Computed values

Crystal; Case; Functional; Remark; Onset of the O K-edge absorption (where the cross-section reaches 0.25 Mb) [eV]; Centroid of the O K-edge absorption (over 528 to 548 eV) [eV]; Peak energy of the O K-edge absorption (1st of 2 peaks) [eV]; Peak energy of the O K-edge absorption (2nd of 2 peaks) [eV]
amorphous gallium-zinc oxide (5:1 Ga:Zn); "O atom (of a hydroxyl; neighbours Ga at 1.87 Å (which has 5 O), Ga at 1.94 Å (5 O); H at 0.994 Å; 0.99 Å from the defect) at interstitial H (charge +1; as a hydroxyl; nearest metals Ga at 2.4 Å, Ga at 2.4 Å, Ga at 2.6 Å, Zn at 2.7 Å and Zn at 3.1 Å), spectral broadening 1 eV, measured ZnO peak used as the energy calibration standard"; LAK with a full core hole on r2SCAN geometries; "such values missed their lab check; a learned potential made the glass"; 534.32; 540.12; 536.2; 539.9